formula & space group & method & result \\
\hline
hexagonal zinc indium sulfide & P-3m1 & HSE06 hybrid DFT & assured HSE06 hole DOS effective mass 1.56 m_e; electron Fermi-surface complexity factor calculated with the HSE06 hybrid functional 0.9; m_e* (HSE06, lightest direction) 0.23 m_e; maximum eigenvalue of the electron effective mass tensor at the HSE06 level 0.67 m_e; minimum vertical separation between the two lowest conduction bands near the CBM (HSE06) 0.58 eV; assured HSE06 conduction-band complexity factor 0.9 \\
orthorhombic germanium monosulfide & - & HSE06 hybrid DFT & assured HSE06 hole DOS effective mass 1.17 m_e; smallest in-plane principal hole effective mass (HSE06) 1.38 m_e; in-plane hole effective mass anisotropy m*_max/m*_min (HSE06) 1.3 \\